* 2H-CuGaO2 (P63/mmc): GGA-PBEsol C$_{33}$ 499.3 GPa, C$_{44}$ 31.04 GPa, Poisson's ratio (Hill) 0.334, polycrystalline P-wave velocity 6.311 km s⁻¹, transverse sound velocity v$_{t}$ of the polycrystalline aggregate 3.149 km s⁻¹, Debye temperature (elastic) 474.5 K